{"compound": "diamond cubic Si", "space_group": "Fd-3m", "system": "N on Si's site, charge 0, spin 1/2, about C3v symmetry, nucleus: Si with 4 Si at 2.35 Å, 3.73 Å from the atom with the most spin, mean of 3 alike", "method": "DD-PBE0 on HSE06 geometries", "remark": "the isotropic part lacks core polarization", "isotropic ²⁹Si hyperfine coupling a [MHz]": -30.1, "axial ²⁹Si hyperfine coupling b (A∥ = a + 2b) [MHz]": -3.86}
{"compound": "4H-SiC", "space_group": "P63mc", "system": "Cl on C's site, 4H polytype, charge +2, spin 1/2, on the hexagonal site of C, about Cs symmetry, nucleus: Si with 4 C at 1.89 to 1.91 Å and 1 Si at 2.63 Å, 2.63 Å from the atom with the most spin", "method": "r2SCAN on HSE06 geometries", "remark": "rough, as it's sensitive to the k-mesh; the isotropic part lacks core polarization", "isotropic ²⁹Si hyperfine coupling a [MHz]": 1.59, "axial ²⁹Si hyperfine coupling b (A∥ = a + 2b) [MHz]": -1.13}